DFT results

Compound, Symmetry, Case, Theory, Result
Cu6PtGa, P4/mmm, -2% biaxial strain in the (110) plane, DFT-PBE, lattice constant a 3.766 Å; lattice parameter c 7.173 Å; mass per unit volume 10.55 g/cm³; nearest-neighbor distance averaged over all atoms 2.587 Å; minimum first-shell distance around Pt 2.606 Å; largest Pt–ligand distance in the first coordination shell 2.719 Å
SrFCl, P6_3/mmc, -, DFT-PBEsol, lowest q = 0 optical phonon frequency ν_opt (minus sign if imaginary) 71.60 1/cm